Computed values

NiZnO2 [No. 141] by r2SCAN => E_f -1.34 eV per atom
Re2MoV [No. 225], nonmagnetic calculation by r2SCAN => E_f -0.18 eV per atom